intergranular diffusion of Zn along the Σ9 (221)[1-10] symmetric tilt boundary in fcc Cu was studied in PBEsol (remark: the same calculation in r2SCAN missed its lab check), where its migration energy of the substitutional zinc–copper vacancy complex along [1-10] equals 0.48 eV, its migration energy of the substitutional zinc–copper vacancy complex along [11-4] equals 0.48 eV, its Em of the Zn interstitial/interstitialcy along [1-10] equals 0.34 eV and its Em of the Zn interstitial/interstitialcy along [11-4] equals 0.49 eV.